First-principles data

KRbAg2Se2 [P4mm]
functional: GGA-PBEsol
highest Γ-point phonon frequency of the simulation cell: 146.8 1/cm
mixing energy relative to KAgSe and RbAgSe in the P4/nmm structure: 2.997 meV atom⁻¹